DFT results

| compound | symmetry | case | method | remark | result |
|---|---|---|---|---|---|
| NbPdSe$_{6}$Ta | - | isolated sheet | r2SCAN | - | density of states within about 0.2 eV of the Fermi level 0.152 states/eV per atom |
| Si$_{2}$TiZr | Pmmm | external pressure of 3 GPa | LAK | - | density of states within about 0.2 eV of the Fermi level 0.451 states/eV per atom; mean Fermi velocity 5.180 10⁵ m/s |
| WMoTe4 | - | sheet, -0.75% biaxial strain in its plane | PBEsol | - | density of states within about 0.2 eV of the Fermi level 0.203 states/eV per atom; energy relative to the unstrained cell 1.960 meV/atom; mean in-plane stress, positive in tension -1.020 N/m |
| As$_{2}$GeZn | R3m | - | PBEsol | - | density of states within about 0.2 eV of the Fermi level 0.179 states/eV per atom; mean Fermi velocity 4.542 10⁵ m/s |
| BaBi$_{2}$Ru | I4/mmm | - | LDA | doubtful | density of states within about 0.2 eV of the Fermi level 0.462 states/eV per atom |
| CHf$_{2}$N$_{2}$Ti | I4mm | (001)-plane biaxial strain: +1% | LAK | - | density of states within about 0.2 eV of the Fermi level 0.308 states/eV per atom |
| Si4C3Ge | P3m1 | - | LAK | - | density of states within about 0.2 eV of the Fermi level 0.172 states/eV per atom |
| CrRuPt2Cd2 | R3m | - | PBE | doubtful | density of states within about 0.2 eV of the Fermi level 0.728 states/eV per atom; spin polarisation near the Fermi level 27.55 %; largest spin moment on one atom 3.388 μB |
| CsKCa2As2 | Pmmm | on the lattice of CsKCa2P2 | PBEsol | - | density of states within about 0.2 eV of the Fermi level 0.302 states/eV per atom |
| GaPTa | P$\bar{6}$2m | uniaxial strain ε = +1% along [0001] | PBE | - | density of states within about 0.2 eV of the Fermi level 0.476 states/eV per atom; energy relative to the unstrained cell 0.553 meV/atom; uniaxial stress, positive in tension 1.134 GPa |
| CoNiSi$_{2}$ | Pmn2$_{1}$ | biaxially strained by +2% in the (001) plane, cell otherwise fixed | PBE | - | density of states within about 0.2 eV of the Fermi level 0.349 states/eV per atom |
| Ag$_{2}$In$_{2}$Sn | Cm | (100)-plane biaxial strain: +1% | PBE | doubtful: the k-mesh, or the interpolation on it, may be too coarse | density of states within about 0.2 eV of the Fermi level 0.407 states/eV per atom |
| Ni3Sn4 | C2/m | -0.5% uniaxial strain along [001] | LDA | - | density of states within about 0.2 eV of the Fermi level 0.415 states/eV per atom |
| HgI$_{6}$K$_{2}$Sn | P4/mmm | - | PBEsol | - | density of states within about 0.2 eV of the Fermi level 0.145 states/eV per atom |
| Te | Pm-3m | -3% uniaxial strain along [110], other dimensions held | LDA | - | density of states within about 0.2 eV of the Fermi level 0.569 states/eV per atom; mean Fermi velocity 15.36 10⁵ m/s |
| HCoSe2 | Cmcm, orthorhombic | - | TPSS | - | density of states within about 0.2 eV of the Fermi level 0.318 states/eV per atom |